Calculated properties

Task: estimate the r²SCAN result for Mg$_{2}$Sn$_{2}$Sr [P4/nmm].
Answer: density of states within about 0.4 eV of the Fermi energy 0.210 states/eV per atom